Calculated properties

anatase titanium(IV) oxide, -2.25% uniaxial strain along [001], other dimensions held | Buckingham (force field) | lowest ω_opt(Γ) (< 0 if imaginary): 229.5 cm⁻¹
MoLaSb3 (Pbcm) | SevenNet-l3i5 (machine-learned potential) | lowest ω_opt(Γ) (< 0 if imaginary): 28.50 cm⁻¹
3R-MoSSe (R3m), -1% biaxial strain in the (0001) plane | optB88-vdW | lowest ω_opt(Γ) (< 0 if imaginary): 199.1 cm⁻¹
boron nitride (P-6m2) | DFT (LDA) | lowest ω_opt(Γ) (< 0 if imaginary): 55.35 cm⁻¹
AlGa2As2Sb (Imm2), -2.25% uniaxial strain along [100] | PET-OMAD-S (machine-learned potential) | lowest ω_opt(Γ) (< 0 if imaginary): 62.15 cm⁻¹
zirconium(IV) oxide (P4_2/nmc) | rigid-ion Morse (force field) (remark: doubtful) | lowest ω_opt(Γ) (< 0 if imaginary): 211.3 cm⁻¹
hafnium nitride iodide, free-standing 2D crystal, -1% biaxial strain in its plane | DFT-PBEsol | lowest ω_opt(Γ) (< 0 if imaginary): 61.90 cm⁻¹
InC (P6_3mc), on the lattice of InN | DFT (LDA) | lowest ω_opt(Γ) (< 0 if imaginary): 71.71 cm⁻¹
AlMoN2 (P4/mmm), on the lattice of MoVN2 | PET-OMAD-S (machine-learned potential) | lowest ω_opt(Γ) (< 0 if imaginary): 219.3 cm⁻¹
MgC2 (C2/c) | RPBE | lowest ω_opt(Γ) (< 0 if imaginary): 102.1 cm⁻¹
ordered GaSe0.25S0.75 (Pm) | PET-MAD-S 1.6 (machine-learned potential) (remark: doubtful: it relaxed to a cell whose proportions differ from the given one's by over 8%) | lowest ω_opt(Γ) (< 0 if imaginary): 58.39 cm⁻¹
Be2HgSeTe2 (I-4m2) | PET-OMAD-S (machine-learned potential) | lowest ω_opt(Γ) (< 0 if imaginary): 35.92 cm⁻¹
ordered In0.5Ga0.5N (P3m1), -1.5% biaxial strain in the (0001) plane | DFT (LDA) | lowest ω_opt(Γ) (< 0 if imaginary): 103.9 cm⁻¹
hcp metallic silver, +2.4% biaxial strain in the (10-10) plane, other dimensions held | optB88-vdW | lowest ω_opt(Γ) (< 0 if imaginary): 56.90 cm⁻¹
cubic ReO3 (Pm-3m) | DFT-PBEsol | lowest ω_opt(Γ) (< 0 if imaginary): 362.8 cm⁻¹
YSi2 (P6/mmm), +3% biaxial strain in the (0001) plane | PET-OMAD-S (machine-learned potential) | lowest ω_opt(Γ) (< 0 if imaginary): 164.7 cm⁻¹
TiGe3O8 (Immm) | DFT-PBEsol | lowest ω_opt(Γ) (< 0 if imaginary): 92.49 cm⁻¹ | mean clamped-ion dielectric constant: 5.232 | long-wavelength refractive index n∞ averaged over polarisation directions: 2.287
Sn3Se2Te (I4/mmm) | DFT-PBEsol | lowest ω_opt(Γ) (< 0 if imaginary): -27.66 cm⁻¹
alpha-GeTe (R3m), at 1.5 GPa | DFT-PBEsol | lowest ω_opt(Γ) (< 0 if imaginary): 74.48 cm⁻¹
thortveitite-type In2Ge2O7 (C2/m), -2% uniaxial strain along [010] | DFT-PBEsol | lowest ω_opt(Γ) (< 0 if imaginary): -51.42 cm⁻¹ | mean clamped-ion dielectric constant: 3.943 | long-wavelength refractive index n∞ averaged over polarisation directions: 1.986
Bi4O4SeTe (C2/m) | MACE-MPA-0 (machine-learned potential) | lowest ω_opt(Γ) (< 0 if imaginary): 11.84 cm⁻¹
CdHfSi2O7 (C2) | SevenNet-0 (machine-learned potential) | lowest ω_opt(Γ) (< 0 if imaginary): 20.36 cm⁻¹
ScInAsCl (R3m), at 4 GPa | r2SCAN+rVV10 | lowest ω_opt(Γ) (< 0 if imaginary): 37.56 cm⁻¹
1T-HfS2 (P-3m1) | DFT (LDA) | lowest ω_opt(Γ) (< 0 if imaginary): 152.5 cm⁻¹
Ni2Pd3PtFe2 (Amm2) | PET-OMat-S (machine-learned potential) | lowest ω_opt(Γ) (< 0 if imaginary): 79.04 cm⁻¹
α-lithium aluminium oxide, -1% biaxial strain in the (0001) plane | SevenNet-0 (machine-learned potential) | lowest ω_opt(Γ) (< 0 if imaginary): 235.0 cm⁻¹
HgCdSTe (P3m1), -1% biaxial strain in the (0001) plane | PET-OMat-S (machine-learned potential) | lowest ω_opt(Γ) (< 0 if imaginary): 24.69 cm⁻¹
AlGaIn2O6 (R3) | SevenNet-0 (machine-learned potential) | lowest ω_opt(Γ) (< 0 if imaginary): 126.7 cm⁻¹
ordered Mg0.625Cd0.375S (P-4) | SevenNet-0 (machine-learned potential) | lowest ω_opt(Γ) (< 0 if imaginary): 59.21 cm⁻¹
GeGa2Te4, free-standing 2D crystal | MACE-MPA-0 (machine-learned potential) | lowest ω_opt(Γ) (< 0 if imaginary): -51.26 cm⁻¹
gallium monosulfide, free-standing 2D crystal, +2.4% biaxial strain in its plane | PET-OMat-S (machine-learned potential) | lowest ω_opt(Γ) (< 0 if imaginary): 71.21 cm⁻¹
moly disulfide, free-standing 2D crystal, -2.4% biaxial strain in its plane | REBO (force field) | lowest ω_opt(Γ) (< 0 if imaginary): 282.0 cm⁻¹